Calculated properties

Crystal & Space group & System & Method & Remark & E$_f$ [eV per atom] & measured \\
\hline
SnGeSSe & No. 59 & - & DFT-PBEsol & - & -0.4 & - \\
layered perovskite K$_2$NiF$_4$ & - & - & DFT-PBEsol & not the ground state & -2.3 & - \\
Si$_2$SnGe & No. 12 & - & DFT-r2SCAN & doubtful: a label or description may not fit the structure that was computed & 0.8 & - \\
MoSn2S2Se4 & P3m1 & - & DFT-HSE06 & doubtful: it includes the strain energy of another functional's geometry & -0.3 & - \\
YbNi$_2$O$_4$ & No. 12 & - & DFT-PBEsol & - & -1.5 & - \\
TiB & I41/amd & - & r2SCAN+rVV10 & - & -0.9 & TiB (orthorhombic, Pnma): formation enthalpy = -160.2 kJ/mol (298 K) \\
BaInO3 & Pm-3m & - & DFT (LDA) & - & -2.1 & - \\
PdAu$_3$Sb$_6$ & No. 156 & - & rVV10 & doubtful: it includes the strain energy of another functional's geometry & 0.0 & - \\
Ce$_2$AgAuSn$_2$ & No. 156 & - & WC & doubtful: it includes the strain energy of another functional's geometry & -0.6 & - \\
InGa$_2$Al$_3$Sb$_6$ & No. 146 & - & DFT-r2SCAN & - & -0.2 & - \\
RuRh$_2$Al$_3$ & No. 123 & - & DFT-r2SCAN & - & -1.1 & - \\
CoCu$_3$Pt$_4$ & No. 123 & - & N12 & doubtful: it includes the strain energy of another functional's geometry & -0.1 & - \\
C$_9$H$_4$BrN$_3$S$_2$ & No. 14 & - & r2SCAN+rVV10 & doubtful: it includes the strain energy of another functional's geometry & 0.1 & - \\
intermetallic LaNiCoSn2 & P4/nmm & - & PET-OMat-S (machine-learned potential) & - & -0.5 & - \\
Cu$_8$Ga & No. 139 & - & PET-OMat-S (machine-learned potential) & - & 0.0 & - \\
Hf$_2$ZrTaW$_4$Si$_4$ & No. 38 & - & DFT-r2SCAN & - & -0.4 & - \\
RhCo$_3$ & No. 187 & - & DFT-r2SCAN & - & 0.0 & - \\
LaRu$_2$In$_2$B & No. 123 & - & LAK & doubtful: it includes the strain energy of another functional's geometry & -0.4 & - \\
BaHfSb$_2$O$_8$ & No. 164 & - & optPBE-vdW & - & -2.2 & - \\
CaBi$_2$SnO$_6$ & No. 146 & - & SCAN & doubtful: it includes the strain energy of another functional's geometry & -1.8 & - \\
NbZn$_2$ & No. 139 & - & RPA@r2SCAN & doubtful: it includes the strain energy of another functional's geometry & -0.1 & - \\
Sr$_2$Ti$_2$SnO$_8$ & No. 12 & - & r2SCAN+rVV10 & - & -3.1 & - \\
Ga3PAsSb & P3m1 & P3m1 order with 25% unlike pairs & r2SCAN-L & doubtful: it includes the strain energy of another functional's geometry & -0.3 & - \\
TiHfCN & No. 160 & - & DFT-r2SCAN & - & -1.6 & - \\